Computed values

According to r2SCAN+rVV10, Au2PbP2 [Cmcm] has a D(E) averaged from about 0.4 eV below to about 0.4 eV above EF of 0.311 states/eV per atom.

At the PBEsol level, Cu substituting for Ni in CoPtNi [P3m1] (25% Cu) shows a D(E) averaged from about 0.4 eV below to about 0.4 eV above EF of 1.135 states/eV per atom, a spin polarization around the Fermi energy of -64.93 %, a net magnetic moment of the simulation cell (spin only) of 9.992 μ_B and a largest on-site spin moment of 1.814 μ_B.

According to PBEsol, NaTl [Fd-3m] has a D(E) averaged from about 0.4 eV below to about 0.4 eV above EF of 0.352 states/eV per atom.

At the TPSS level, a neutral missing W atom in NbWMo [P3m1] (supercell of 27 atoms) shows a D(E) averaged from about 0.4 eV below to about 0.4 eV above EF of 0.663 states/eV per atom.

At the PBEsol level, a Ga substitutional on Ge (4-fold site) in LaRhGe3 [I4mm] (1 of 15 replaced) shows a D(E) averaged from about 0.4 eV below to about 0.4 eV above EF of 0.319 states/eV per atom.

According to r²SCAN, TiMo2SiC4 [P3m1] has a D(E) averaged from about 0.4 eV below to about 0.4 eV above EF of 0.469 states/eV per atom.

At the LDA level, HfSnS2Se2 [P2/m] (under +0.5% of biaxial strain in the (100) plane) shows a D(E) averaged from about 0.4 eV below to about 0.4 eV above EF of 0.185 states/eV per atom.

According to PBE, the (11-20) NiAs-type CrTe surface (slab thickness = 8.3 Å) has a D(E) averaged from about 0.4 eV below to about 0.4 eV above EF of 0.513 states/eV per atom, a spin polarization around the Fermi energy of 66.84 % and a largest on-site spin moment of 3.462 μ_B.